First-principles data

According to r2SCAN-D4//ωB97X-D3(BJ), the gas-phase ion-pair formation e⁻ + NBr2 → NBr⁺ + Br⁻ + e⁻ (remark: not checked against measurements) has a thermochemical reaction threshold ΔE(0 K) of 8.93 eV.
At the a collision-limit estimate on PBE0-D3(BJ) level, the gas-phase reaction RuF3 → RuF2 + F (remark: not checked against measurements; spin-orbit coupling is treated only roughly) shows a log10 of the upper limit to the high-pressure-limit rate constant (s⁻¹) at 200 °C of -18.7, a log10 of the upper limit to the high-pressure-limit rate constant (s⁻¹) at 300 °C of -12.7 and a log10 of the upper limit to the high-pressure-limit rate constant (s⁻¹) at 400 °C of -8.5.
According to r2SCAN+rVV10, atomic Cl adsorbed on hydroxylated hexagonal La2O3(0001), with 10.0 OH per nm² (coverage 0.83 per nm²) (remark: one of several forms of this termination; the surface is metastable, as it has a lower form) has a sum of the net atomic Bader charges over the adsorbate of -0.79 e, a shift in the local vacuum level above the surface upon adsorption of 1.05 eV and an absolute Hirshfeld spin moment of the adsorbate of 0.00 μ_B.
According to DD-r2SCAN, Cᵢ in β-silicon nitride [P6₃/m] (in its lowest form at each charge) (remark: the supercell may bias an open shell's anisotropy; not checked against measurements) has a dE_f/dε for biaxial strain in the (001) plane, tension positive, q = 0 of -134 meV/%, a strain derivative of the defect formation energy for uniaxial stress along [100] (tensile strain positive), charge state 0, minimum over defect orientations of -98 meV/% and a maximum ∂E_form/∂ε over orientations, uniaxial tension along [100] with lateral relaxation, charge state 0 of 23 meV/%.
At the one-shot HSE06 on r2SCAN+rVV10 orbitals and geometries level, a Pbcn TiO₂ (110) slab model (α-PbO₂ prototype, 2 cation layers, no substrate) (indexed on a 4.5 × 5.5 × 4.9 Å cell, bare) (remark: not checked against measurements; these methods wrongly put other TiO2 phases below rutile) shows an energy relative to bulk rutile (P42/mnm) of 445.5 meV per cation and a relative energy of the corresponding bulk phase (bulk rutile, P42/mnm, taken as zero) of -8.7 meV per cation.
According to transition-state theory on r2SCAN+rVV10, HfCl4 adsorbed on a full inhibitor layer of diethyl sulfide (bound by Et2S → C4H9S* + ½ H2; 2.7 per nm²) on clean copper (111) surface (1.48 nm² cell, gas at 10 Pa) (remark: not checked against measurements; the inhibitors move aside, over an unknown barrier; with estimated vibrations) has a lg θ_eq for molecular adsorption at 250 °C, with no reactions considered of -2.6.
At the HSE06 level, wurtzite ZnO with Mg on 50% of the cation sites, with the dopants filling whole columns along c (stress-free, Zn24Mg24O48 cell) (remark: not checked against measurements) shows an a-axis lattice parameter of 3.260 angstrom and a cell length c of 5.159 angstrom.
At the HSE06 on r2SCAN+rVV10 geometries level, antipolar orthorhombic (Pbca) ZrO2 with Al on 6.25% of the cation sites and Ta on 6.25% of the cation sites (stress-free, one quasi-random Zr28Al2Ta2O64 cell) (remark: not checked against measurements) shows a HOMO energy relative to the polar Pca2_1 phase, anion-aligned of -0.05 eV and a CBO with respect to the polar Pca21 phase, aligned at the anions of -0.17 eV.
At the r2SCAN-D4//ωB97X-D3(BJ) level, the formation of the MoCl₅⁺/Cl⁻ ion pair in electron collisions with free MoCl₆ molecules (remark: not checked against measurements) shows a thermochemical reaction threshold ΔE(0 K) of 7.02 eV.
At the r2SCAN+rVV10 level, monoclinic (P21/c) ZrO2 with N on 1.56% of the anion sites and F on 1.56% of the anion sites (stress-free, Zr32O62NF cell) shows an average Born effective charge of Zr of 5.28 e, an average Born effective charge of O of -2.65 e, an average Born effective charge of N of -3.25 e and an average Born effective charge of F of -1.61 e.
According to PBEsol, rutile TiO2 with 4 interstitial H and 1 Ti vacancy in 8 formula units (lowest arrangement found, stress-free, space group P1, the ideal rutile cell's axes a ≤ b) (remark: the same calculation in r2SCAN+rVV10 missed its lab check; the cell is polar, so this may be a frozen ferroelectric's response; undoped rutile TiO2 comes out much too soft) has an ω_soft (E ∥ a) of 99 cm^-1, a polar soft-mode frequency ω_SM along b of 88 cm^-1, an ω_soft (E ∥ c) of 158 cm^-1, a soft-mode share of the a-axis lattice permittivity of 0.20, a Δε_soft/ε_ion along b of 0.37 and a ratio of the soft-mode dielectric strength to the ionic permittivity along c of 0.17.
At the r2SCAN+rVV10 level, the reaction Mo(CO)6 → Mo(CO)5* + CO* at a full inhibitor layer of trimethoxy(phenyl)silane (bound by SiPh(OMe)3 → SiC9H13O3* + ½ H2; 1.3 per nm²) on clean molybdenum (110) surface (1.54 nm² cell) (remark: not checked against measurements) shows an adsorbed-product state energy with respect to the isolated reactants of -3.90 eV.
At the PBEsol level, the Σ13 (320)[001] symmetric tilt grain boundary in rock-salt TaC (remark: not checked against measurements) shows a separation energy of 2.87 J m⁻².
At the DD-r2SCAN level, O on As's site next to interstitial H in zinc-blende AlAs [F-43m] (in its lowest form at each charge) (remark: not checked against measurements) shows a V_rel (q = +2, E_F = VBM) of 3.3 Å³, a relaxation volume ΔV_rel of the +2 charge state, Fermi energy at the conduction band edge of -2.6 Å³, a (dE_f/dε_∥)_min over orientations, (001) biaxial strain, tension positive, q = +2, E_F = E_VBM of -53 meV/%, a maximum dE_f/dε over defect orientations for biaxial tensile strain in the (001) plane, q = +2, E_F at the VBM of 56 meV/%, a strain derivative of the defect formation energy for uniaxial stress along [110] (tensile strain positive), charge state +2, E_F at the VBM, minimum over defect orientations of -27 meV/% and an upper limit over orientations of the formation energy vs. tensile strain slope, uniaxial stress along [110], charge +2, Fermi energy at the valence band edge of 72 meV/%.
At the CCSD(T)//ωB97X-D3(BJ) level, the gas-phase dissociation LaH(vinyl)2 → LaH(vinyl) + C2H3 (remark: not checked against measurements) shows a BDE at 0 K of 3.37 eV.
According to r2SCAN+rVV10, a surface O atom (bonded to Si, and to Hf of the adsorbate; level with the adsorbate-free surface's top heavy atom) beside the adsorbed product of the step (O)2HfCl2* + H2O → (O)2HfCl(OH)* + HCl (earlier: HfCl4 binds at O-H and loses Cl as HCl, then the grafted group loses Cl as HCl to another O-H) on SiO₂ (amorphous, 4.1 surface OH per nm²) (coverage 0.69 per nm²) (remark: one small patch, and a learned potential made the glass; the surface is metastable, as it has a lower form; the product may have lower forms) has an oxygen–silicon bond length of 1.60 angstrom and an O(surface)-Hf(adsorbate) bond distance of 1.95 angstrom.
At the LDA level, the polar Pca2₁ phase of Hf₀.₅Zr₀.₅O₂ with 18.8 cat.% Ge (stress-free, one quasi-random Hf13Zr13Ge6O64 cell, single domain, axis 1 the long one and 3 along the polarization as counted from fluorite) (remark: not checked against measurements) shows an elastic modulus C11 of 257 GPa, an elastic modulus C22 of 348 GPa, an elastic modulus C33 of 377 GPa, an elastic modulus C23 of 139 GPa, an elastic modulus C13 of 92 GPa and an elastic modulus C12 of 113 GPa.
At the RPBE ΔSCF on r2SCAN+rVV10 geometries level, a C atom (bonded to 2 H, C and Ru) of intact adsorbed RuCpEt(CO)2 on Ru(0001) with a quarter monolayer of atomic oxygen adsorbed at hcp hollows in a (2×2) arrangement (coverage 0.99 per nm²) (remark: its lab check passed, but had no case like this; at best metastable, as a reacted form is lower) shows a C 1s core-electron binding energy (CEBE) from E_F on a scale anchored to one measured line of 283.53 eV.
According to r2SCAN, (111) cleavage through a layer of substitutional Ge on Al sites in Al (aluminum) [Fm3̄m] (3.63 Ge per nm² or 1 per 4 primitive cells of the plane, neutral cell, cut between atomic planes 2.30 Å apart) (remark: not checked against measurements) has a relaxed work of separation W_sep (both surfaces combined) of 1.642 J m⁻².
At the ωB97M-V//ωB97X-D3(BJ) level, the gas-phase dissociative electron attachment e⁻ + AlMe2(vinyl) → AlMe(vinyl)⁻ + CH3 (remark: not checked against measurements) shows a thermochemical reaction threshold ΔE(0 K) of 2.59 eV.
According to LDA, rutile TiO₂ ((111) film strained 50% of the way to the lattice of WO2, space group C2/c) (remark: not checked against measurements) has a strain energy with respect to the stress-free structure of 37.0 meV per formula unit, a mean in-plane stress (positive for tension) of 6.2 GPa, an in-plane strain imposed via the basal lattice parameter (positive = tensile) of 3.38 % and an in-plane strain ε_c imposed through lattice constant c (tensile > 0) of -2.81 %.
At the transition-state theory on ωB97M-V//r2SCAN+rVV10 level, bis(tert-butylimido)bis(dimethylamido)molybdenum adsorbed on a-Ta₂O₅ with an OH site density of 4.7 sites/nm² (1.27 nm² cell) (remark: not checked against measurements; a lower, reacted state exists; crowded by its periodic images; one patch of a glass that a learned potential made; the slab has a lower form) shows an Arrhenius activation energy of molecular desorption at 250 °C of 1.91 eV, a log10(k_des/s⁻¹) for molecular desorption at 150 °C of -0.9, a log10(k_des/s⁻¹) for molecular desorption at 250 °C of 3.5, a log10(k_des/s⁻¹) for molecular desorption at 350 °C of 6.4 and a log10(k_des/s⁻¹) for molecular desorption at 450 °C of 8.5.
According to HSE06 on r2SCAN geometries, an O atom (bonded to 3 In and 1 Zn; 3.05 Å from the defect) at an O vacancy (charge 0; the missing O was bonded to 2 In and 1 Ga; nearest metals In at 1.7 Å, In at 2.3 Å, Ga at 2.4 Å, Ga at 3.1 Å and Zn at 3.5 Å) in amorphous 3:1:2 indium-gallium-zinc oxide (remark: such values missed their lab check; a learned potential made the glass; it may ionize in a larger cell) has a ¹⁷O quadrupolar coupling constant C_Q of -2.78 MHz.
At the PBEsol (partly with r2SCAN force constants) + T-matrix and Boltzmann transport level, Feᵢ in monoclinic hafnia (charge +3, 3 unpaired electrons, no free-carrier scattering, 1e20 defects/cm³, averaged over directions) (remark: the same calculation in r2SCAN missed its lab check on dopants that give free carriers; the defect's scattering is probably a little low; leaves out scattering by the defect's spin or reorientation; the host's anharmonic force constants fit less well than usual) shows a lattice thermal conductivity κ_L at 200 K of 14.9 W m⁻¹ K⁻¹, a lattice thermal conductivity κ_L at 400 K of 7.95 W m⁻¹ K⁻¹ and a lattice thermal conductivity κ_L at 600 K of 5.63 W m⁻¹ K⁻¹.